We ran PBEsol on Si: silicon with 3 B and 1 Ga added, and 3 Si removed, structure f6c3f0 and found that its energy from the start is -0.42 eV.
We ran PBEsol on HfO2: polar orthorhombic HfO2 with 2 La and 2 H added, and 2 Hf and 1 O removed, in charge state −2, structure d4f65c and found that its energy from the start is -4.60 eV.